[GGA-PBE] tetragonal WGeSi (I4mm) (remark: doubtful: it includes the strain energy of another functional's geometry): formation enthalpy = -0.10 eV atom⁻¹
[GGA-PBEsol] Li2SnN2 (P-3m1): formation enthalpy = -0.38 eV atom⁻¹